{"formula": "Pm-3n V3Sn(110) on F-43m CdS(110)", "xc": "r2SCAN+rVV10 with HSE06 band edges", "remark": "this method failed a lab check: a barrier's change between two metals on one substrate", "electron injection barrier [eV]": 0.444, "hole injection barrier [eV]": 1.67}
{"formula": "SrO(100) (Fm-3m) covered by La(0001) (P63/mmc)", "xc": "r2SCAN+rVV10 with HSE06 band edges", "remark": "this method failed a lab check: a barrier's change between two metals on one substrate", "electron injection barrier [eV]": 0.349, "hole injection barrier [eV]": 4.43}
{"formula": "BaTiO3(100) (P4mm) covered by NdZn(100) (Pm-3m)", "xc": "r2SCAN+rVV10 with HSE06 band edges", "remark": "this method failed a lab check: a barrier's change between two metals on one substrate; 4f levels left out", "electron injection barrier [eV]": 0.0981, "hole injection barrier [eV]": 3.19}
{"formula": "I4/mmm TiAl3(001) on P4/nmm TmOI(001)", "xc": "r2SCAN+rVV10 with HSE06 band edges", "remark": "this method failed a lab check: a barrier's change between two metals on one substrate; 4f levels left out", "electron injection barrier [eV]": 0.824, "hole injection barrier [eV]": 3.19}
{"formula": "ZnSe2(100) (Pa-3) covered by HoAs(100) (Fm-3m), lattice match 2", "xc": "r2SCAN+rVV10 with HSE06 band edges", "remark": "this method failed a lab check: a barrier's change between two metals on one substrate; 4f levels left out", "electron injection barrier [eV]": 0.892, "hole injection barrier [eV]": 0.761}
{"formula": "Al2O3(01-12) (R-3c) covered by MoC(11-20) (P-6m2)", "xc": "r2SCAN+rVV10 with HSE06 band edges", "remark": "this method failed a lab check: a barrier's change between two metals on one substrate", "electron injection barrier [eV]": 3.94, "hole injection barrier [eV]": 4.26}
{"formula": "Ba3As14(011) (P21/c) covered by Cr3C(010) (Pnma)", "xc": "r2SCAN+rVV10 with HSE06 band edges", "remark": "this method failed a lab check: a barrier's change between two metals on one substrate", "electron injection barrier [eV]": 1.05, "hole injection barrier [eV]": 0.707}
{"formula": "CaAl4O7(110) (C2/c) covered by NiSi(001) (Pnma)", "xc": "r2SCAN+rVV10 with HSE06 band edges", "remark": "this method failed a lab check: a barrier's change between two metals on one substrate", "electron injection barrier [eV]": 1.54, "hole injection barrier [eV]": 4.34}
{"formula": "P63/mmc V2AlC(0001) on F-43m ZnS(111)B, fit 2", "xc": "r2SCAN+rVV10 with HSE06 band edges", "remark": "this method failed a lab check: a barrier's change between two metals on one substrate", "electron injection barrier [eV]": 1.23, "hole injection barrier [eV]": 2.17}
{"formula": "GdVO4(100) (I41/amd) covered by NbAu2(10-10) (P6/mmm)", "xc": "r2SCAN+rVV10 with HSE06 band edges", "remark": "this method failed a lab check: a barrier's change between two metals on one substrate; 4f levels left out", "electron injection barrier [eV]": 0.402, "hole injection barrier [eV]": 4.06}
{"formula": "SrBiO3(10-1) (P21/c) covered by Sn(110) (I41/amd)", "xc": "r2SCAN+rVV10 with HSE06 band edges", "remark": "this method failed a lab check: a barrier's change between two metals on one substrate", "electron injection barrier [eV]": 0.202, "hole injection barrier [eV]": 0.888}
{"formula": "Bi on CdSe(000-1)", "xc": "r2SCAN with HSE06 band edges", "remark": "this method failed a lab check: a barrier's change between two contacts on one III–V crystal; this method failed a lab check: a barrier's change between two nitrides or other such compounds on Si or Ge", "electron injection barrier [eV]": 0.290, "hole injection barrier [eV]": 1.13}